{"formula": "Bi3AsO7", "sg": "C222_1, no. 20", "xc": "r2SCAN", "calculated lowest direct energy gap with spin–orbit effects [eV]": 2.12}
{"formula": "YTlGeTe3", "sg": "P2_1/m, no. 11", "xc": "r²SCAN+rVV10", "calculated lowest direct energy gap with spin–orbit effects [eV]": 0.79}
{"formula": "GaRuFeTa", "sg": "F-43m, no. 216", "xc": "r2SCAN", "calculated lowest direct energy gap with spin–orbit effects [eV]": 0.29}
{"formula": "TlCs2Sb", "sg": "P2_1/m, no. 11", "xc": "r²SCAN+rVV10", "calculated lowest direct energy gap with spin–orbit effects [eV]": 0.54}
{"formula": "SnTl2Br6", "sg": "I4/m, no. 87", "xc": "r²SCAN+rVV10", "calculated lowest direct energy gap with spin–orbit effects [eV]": 1.78}
{"formula": "La2SbN", "sg": "Pnma, no. 62", "xc": "r²SCAN+rVV10", "calculated lowest direct energy gap with spin–orbit effects [eV]": 0.37}
{"formula": "Pb4TlSb3O13", "sg": "R3m, no. 160", "xc": "r2SCAN", "calculated lowest direct energy gap with spin–orbit effects [eV]": 1.63}
{"formula": "Au2Cs6Br3Cl", "sg": "C2/m, no. 12", "xc": "r²SCAN+rVV10", "calculated lowest direct energy gap with spin–orbit effects [eV]": 3.51}